According to HSE06 hybrid DFT, a (1 0 0)-oriented surface of Pb$_{4}$SnSe$_{5}$ (I4/mmm, No. 139) (film 4.3 angstroms in thickness) has a calculated band gap of 1.90 eV.